Computed values

| Compound | Space group | System | Functional | Remark | Result | lab value |
|---|---|---|---|---|---|---|
| TiTaW | P3m1 | (11-20) surface, 4.5 Å film | HSE12s | doubtful: it includes the strain energy of another functional's geometry | E_surf 2.79 J/m^2 | - |
| ZrPdIn₂ | Cmcm, No. 63 | - | PBEsol+DMFT | - | theoretical band-gap energy 0.00 eV | - |
| AlGa3Ge2O10 | Cm | - | HSE06 | - | theoretical band-gap energy 4.88 eV | - |
| NiTl₆ | P4/mmm, No. 123 | - | r2SCAN | - | DOS near EF (about ±0.4 eV) 0.512 states/eV per atom | - |
| CaLa | P4/nmm | (110) surface, 7.9 Å film | MS-B86bl | - | DOS near EF (about ±0.2 eV) 1.459 states/eV per atom | - |
| Ir₃Pt | I4/mmm, No. 139 | - | HISS | - | DOS near EF (about ±0.4 eV) 0.697 states/eV per atom | - |
| Sc₃Cu₃Se₄S₂ | Cm, No. 8 | - | MACE-MPA-0 (machine-learned potential) | - | G_VRH 29.64 GPa; VRH Young's modulus 77.92 GPa; frequency of the highest optical mode at Γ in the computed cell 322.9 1/cm; energy relative to the composition-weighted average of ScCuSe₂ and ScCuS₂ in their P3m1 forms 3.165 meV atom⁻¹; ν_VRH 0.314; longitudinal sound speed in the polycrystalline material 4.776 km s⁻¹ | - |
| CsBiSTe (112̄0) | R3m, No. 160 | 13.0 Å film | HSE06 | - | EA 2.15 eV | - |
| V₂MoAu | - | (100)-oriented film, about 9 Å thick (on the ordered crystal's own axes), with Cu for the outermost Au | r2SCAN | doubtful | magnetization M 0.36 μB per atom | - |
| Sr₂Pd₄P₃ (100) | I4̄m2, No. 119 | 4.2 Å film | HSE06 | doubtful | E_vac − EF 3.81 eV | - |
| SrCa2Zn2 | P4/mbm | - | PET-OMAD-S (machine-learned potential) | doubtful: it relaxed to a cell whose proportions differ from the given one's by over 8% | bulk modulus B 27 GPa | - |
| AlGa4P2As3 | Cm | - | PBEsol | - | hole effective mass mh* harmonically averaged over directions 0.290 m_e; energy relative to the composition-weighted average of Al₅P₂As₃ and Ga₅P₂As₃ in their Imm2 forms -1.771 meV atom⁻¹ | - |
| Heusler MgNi₂In (110) | - | 4.3 Å film | r2SCAN | - | E_surf 1.16 J/m^2 | - |
| TiNi2CuAl2 | Amm2 | - | r2SCAN | - | theoretical band-gap energy 0.00 eV | - |
| HfPt₉Zn₂ | P4/mmm, No. 123 | Ni substitutional on Pt (site 3 of 4), 1 in 18 | PET-OMat-S (machine-learned potential) | - | substitutional energy 0.24 eV | - |
| ZnCrAlS4 | Imma | neutral Al-on-Zn antisite, 28-atom cell, from the pure elements | HSE06 | doubtful: it includes the strain energy of another functional's geometry | E_form 0.37 eV | - |
| Ga3Al2As2Sb3 | I-4m2 | (100) surface, 4.2 Å film | PBEsol | doubtful: the cells may differ in a second way, such as a distortion that only some of them made, so their differences needn't come from the stated change | E_surf 0.53 J/m^2 | - |
| CoMoAs₂ (101̄0) | P6₃/mmc, No. 194 | 8.9 Å film | HSE06 | - | theoretical band-gap energy 0.00 eV | - |
| ScCu₅Sn₂ | P4/mmm, No. 123 | Nb substitutional on Sc, 1 in 4 | r2SCAN | - | DOS near EF (about ±0.4 eV) 0.291 states/eV per atom | - |
| TiIrO₄ | I4₁md, No. 109 | - | r2SCAN+D3(BJ) | - | heat of formation -2.07 eV atom⁻¹ | - |
| RuPtNi₂Al₂ | P4mm, No. 99 | neutral Ru vacancy, 24-atom cell | LDA | - | DOS near EF (about ±0.4 eV) 0.788 states/eV per atom | - |
| CoSn₄ | I4₁/acd, No. 142 | - | LDA | doubtful: it includes the strain energy of another functional's geometry | heat of formation 0.02 eV atom⁻¹ | - |
| Bi2Te2Se | P21/m | (010) surface, 4.3 Å film | TM | - | theoretical minimum direct band gap 0.869 eV | Bi2Te2Se (R-3m): band gap 0.3 eV (n-type) |
| SnSb2Te4 | R-3m | Cl substituting for Te (3-fold site), 1 in 16 | LDA | doubtful: it includes the strain energy of another functional's geometry | substitutional energy -0.42 eV | - |
| Hf₄RuRh | P4/mmm, No. 123 | - | r2SCAN | - | volume 18.4 Å^3/atom | - |
| AgCuAu2Sn2 | Cmme | (010) surface, 13.3 Å film | PBEsol | - | theoretical band-gap energy 0.00 eV | - |
| strontium peroxide (100) | Immm, No. 71 | 10.5 Å film | HISS | - | valence band maximum below the vacuum level 4.79 eV | - |
| HfRhGe (101̄0) | P6̄2m, No. 189 | 22.7 Å film | HSE06 | - | DOS near EF (about ±0.2 eV) 0.424 states/eV per atom | - |
| PdNiIn₃ (101̄0) | P3̄m1, No. 164 | 7.7 Å film | PBEsol | - | E_vac − EF 4.39 eV | - |
| Ba₂LaTaO₆ | R3̄, No. 148 | Re substitutional on Ta, 1 in 4 | vdW-DF-cx | - | total spin magnetic moment of the cell 2 μB; largest single-site spin moment (m_max) 1.241 μB | - |
| Rh4PdAl5 | P4/mmm | (110) surface, 8.3 Å film | SG4 | - | E_vac − EF 4.77 eV | - |
| Ga₅AlN₅As | P3m1, No. 156 | - | mBEEF | - | theoretical electronic gap between occupied and empty levels 0.000 eV | - |